Simulation summary

HISS gives a Br-for-S substitution in rhombohedral Y4SeS2 [R-3m] (substituted fraction x = 1/8) a density of states N(E) averaged over approximately EF ± 0.4 eV of 0.445 states/eV per atom. GGA-PBEsol gives a neutral Si monovacancy (site 9 of 9) in monoclinic SnSi3 [Pm] (24-atom supercell) a density of states N(E) averaged over approximately EF ± 0.4 eV of 0.194 states/eV per atom. r²SCAN predicts that a Cd-for-Al substitution in cubic PdAl [P213] (substituted fraction x = 1/16) has a substitution energy of 1.59 eV. GGA-PBEsol gives orthorhombic TeSO4 [Ima2] (remark: doubtful: two programs disagree under PBEsol) a harmonic mean of the directional hole effective masses of 2.765 m₀. vdW-DF3-opt2 predicts that the (100) surface of MgCd2O3 [Cmc21] (15.8 Å film) has a computed energy gap of 0.95 eV. GGA-PBEsol gives the tetragonal GdRuSi (100) surface [P4/nmm] (d_slab = 8.3 Å) a net spin moment of 2.41 Bohr magnetons per atom. r2SCAN+rVV10 gives a Lu-for-La substitution in perovskite lanthanum indium oxide (substituted fraction x = 1/8) a substitution energy of 0.34 eV. r²SCAN predicts that orthorhombic Ru2Ni [Cmcm] has a density of states N(E) averaged over approximately EF ± 0.4 eV of 1.057 states/eV per atom. GGA-PBEsol predicts that a Cd-for-In substitution (site 6 of 6) in orthorhombic In6P2AsSb3 [Pmm2] (substituted fraction x = 1/12) has a substitution energy of 0.46 eV. N12 predicts that tetragonal Nb2Cu [P4/nmm] has a computed energy gap of 0.00 eV. r2SCAN+D3(BJ)-ATM predicts that TiMo2GaC2 [P63/mmc] has a density of states N(E) averaged over approximately EF ± 0.4 eV of 0.414 states/eV per atom. HSE predicts that a Be-for-Al substitution (next to 2 As and 2 P) in tetragonal InAl3P2As2 [P-4m2] (substituted fraction x = 1/12) (remark: doubtful: the k-mesh, or the interpolation on it, may be too coarse) has a total spin moment per cell of 0.999 Bohr magnetons and a largest on-site spin moment of 0.120 Bohr magnetons. HSE predicts that the orthorhombic BaCo2Ga5 (100) surface [Immm] (d_slab = 10.1 Å) (remark: doubtful: it includes the strain energy of another functional's geometry) has a specific surface energy of 1.15 J/m^2. MACE-MPA-0 (machine-learned potential) gives tetragonal Hf2Ga5 [P4/mbm] a volume of 18.8 A^3/atom. HSE predicts that orthorhombic BaCa2MgSe4 [Cmcm] (remark: doubtful: it includes the strain energy of another functional's geometry) has a formation energy per atom of -1.99 eV per atom. GGA-PBEsol gives the orthorhombic VCr3 (010) surface [Cmcm] (d_slab = 8.0 Å) a specific surface energy of 3.45 J/m^2. AM05 predicts that tetragonal PtRh2S4 [I41/amd] has a density of states N(E) averaged over approximately EF ± 0.4 eV of 0.539 states/eV per atom. HSE predicts that CaTiIr2Ge [I-4m2] has a computed energy gap of 0.00 eV. WC predicts that a film, in (111) orientation, of Sr2Rh (thickness ~8 Å, Na replacing the outermost Sr atoms) has an electron affinity of 2.62 eV. r²SCAN predicts that Ir substituting for Si in 2H-SiC [P63mc] (6.25% Ir) has a computed maximum gap around the Fermi energy of 1.031 eV and a computed highest occupied to lowest unoccupied eigenvalue gap of 0.129 eV. Experimentally, undoped SiC (2H, P63mc) has a band gap of 3.33 eV (indirect). HSE gives the (001) surface of V3Cu2 [I4/mmm] (20.6 Å film) a density of states N(E) averaged over approximately EF ± 0.2 eV of 0.596 states/eV per atom. GGA-PBEsol gives the orthorhombic ferrous dititanate (001) surface [Cmcm] (d_slab = 15.0 Å) (remark: doubtful: the gap is so narrow that the bands may be crossed or inverted) a computed energy gap of 0.03 eV. HSE gives the (110) surface of Ta3Mo4Cr [P4/mmm] (8.9 Å film) a computed energy gap of 0.00 eV. HISS gives the monoclinic Sr2SbSnP (010) surface [P21/m] (d_slab = 4.4 Å) a computed minimum direct band gap of 1.215 eV.